| Crystal | Space group | Case | Method | Result |
|---|---|---|---|---|
| MgMo2O4 | Fd-3m | temperature: 300, mass of: Mg, mass: 91.2 | Boltzmann equation in r2SCAN+U, with Mg's mass set to 91.2 | mean phonon Γ/ω at 300 K (r2SCAN+U BTE, atomic mass of one species altered) 0.65 %; off-diagonal fraction of the phonon thermal conductivity at 300 K in an r2SCAN+U BTE calculation with the mass of one atomic species changed 1.61 %; relative contribution of four-phonon processes to the scattering of heat-carrying modes at 300 K, from the r²SCAN+U Boltzmann transport equation with the atomic mass of one element modified 3.2 %; Λ_50 at 300 K (phonon BTE, r2SCAN+U, mass of one element changed) 99.1 nm |
| NdCu3Fe4O12 | Im-3 | temperature: 300, grain: 20, mass of: Nd, mass: 87.6 | Boltzmann equation in r2SCAN+U, with Nd's mass set to 87.6 | mean phonon Γ/ω at 300 K (r2SCAN+U BTE, atomic mass of one species altered) 1.40 %; relative contribution of four-phonon processes to the scattering of heat-carrying modes at 300 K, from the r²SCAN+U Boltzmann transport equation with the atomic mass of one element modified 4.4 % |